CH adsorbed on the mixed aluminum/cobalt-terminated (110) face of CoAl already covered with 4.4 CO species per square nanometer (simulation cell of 0.91 nm² in the surface plane) was studied in rev-vdW-DF2, where its shortest C–Co bond length between adsorbate and surface equals 1.83 Å, its shortest C–Al bond length between adsorbate and surface equals 2.34 Å and its d(C–H) in the adsorbate equals 1.10 Å.